Calculated properties

rev-vdW-DF2 gives the reaction cyclo[CH2CH2CHCHCH]* → CpH* + H* on Mo(111) (remark: this method missed its lab check) an activation energy from the adsorbed reactant of 0.20 eV. optB88-vdW//rev-vdW-DF2 gives breakdown of CH3C(C)CC(CH3)CO already adsorbed on ruthenium (10-11) into CH3C(C)CCCH3* and CO* (remark: the same calculation in rev-vdW-DF2 missed its lab check) an activation energy from the adsorbed reactant of 1.04 eV.